Compound & Symmetry & Theory & Result \\
\hline
Rb3Mg2SnF9 & P-3m1 & r2SCAN with spin–orbit coupling & valence-band spin splitting Δ$_{v}$ 0.00 meV; valence-band spin-splitting coefficient α 0.00 eV Å; spin-orbit-induced spin splitting in the conduction band 0.00 meV; linear spin-splitting coefficient of the conduction band 0.00 eV Å \\
KNa$_{2}$PO$_{3}$S & No. 8 & r2SCAN with spin–orbit coupling & valence-band spin splitting Δ$_{v}$ 2 meV; spin-orbit-induced spin splitting in the conduction band 0.00 meV \\